Simulation summary

According to r²SCAN on HSE06 geometries, a N interstitial (N_i) in monoclinic HfO2 in P2_1/c (charge +2, spin 1/2, about C1 symmetry) has a spin population summed over all Hf atoms of 0.02 electrons, a spin population summed over all N atoms of 0.66 electrons and a spin population summed over all O atoms of 0.32 electrons.